We ran LDA on orthorhombic HfTiSi2O8 in No. 44 (remark: doubtful: it includes the strain energy of another functional's geometry) and found that its formation energy from the elements is -3.27 eV/atom.
We ran HSE06 on tetragonal Ni3ZnAl2 in No. 123 (remark: doubtful: it includes the strain energy of another functional's geometry) and found that its formation energy from the elements is -0.57 eV/atom.
When tetragonal Hf3Te in No. 82 is calculated with MS1 (remark: doubtful: it includes the strain energy of another functional's geometry), the formation energy from the elements is -0.40 eV/atom.
We ran vdW-DF on tetragonal Mg2ScZn in No. 99 (remark: doubtful: it includes the strain energy of another functional's geometry) and found that its formation energy from the elements is -0.12 eV/atom.
When monoclinic Au7Sb3 in No. 12 is calculated with PET-OMAD-S (machine-learned potential), the formation energy from the elements is 0.02 eV/atom.
We ran TM on hexagonal Zr3CoRuSn3 in No. 190 (remark: doubtful: it includes the strain energy of another functional's geometry) and found that its formation energy from the elements is -0.57 eV/atom.
When cubic RhAg7 in No. 225 is calculated with PET-OMAD-S (machine-learned potential), the formation energy from the elements is 0.10 eV/atom.
When monoclinic CdZn3S2Se2 in No. 8 is calculated with HSE06, the formation energy from the elements is -0.87 eV/atom.
When tetragonal La4AgIn in No. 123 is calculated with HSE06 (remark: doubtful: it includes the strain energy of another functional's geometry), the formation energy from the elements is -0.26 eV/atom.
We ran r²SCAN on monoclinic Nb2TiVS6O2 in No. 12 and found that its formation energy from the elements is -1.51 eV/atom.
We ran HSE06 on monoclinic HfMoZr4N6 in No. 6 and found that its formation energy from the elements is -1.56 eV/atom.
We ran GAM on LaCrAs2 in R-3m (remark: doubtful: it includes the strain energy of another functional's geometry) and found that its formation energy from the elements is -0.39 eV/atom.
We ran SG4 on orthorhombic Ba2SrPd in No. 71 (remark: doubtful: it includes the strain energy of another functional's geometry) and found that its formation energy from the elements is -0.28 eV/atom.
We ran optPBE-vdW on tetragonal Pd9GaSn2 in No. 123 (remark: doubtful: it includes the strain energy of another functional's geometry) and found that its formation energy from the elements is -0.44 eV/atom.
We ran AM05 on β-zirconium monosilicide (remark: doubtful: it includes the strain energy of another functional's geometry) and found that its formation energy from the elements is -1.07 eV/atom. Measurements on ZrSi (phase not stated) find a formation enthalpy of -155 kJ/mol, or -0.802 eV/atom (298 K).
When trigonal AuPd2InSn2 in No. 164 is calculated with r2SCAN+SOC (remark: doubtful: it includes the strain energy of another functional's geometry), the formation energy from the elements is -0.24 eV/atom.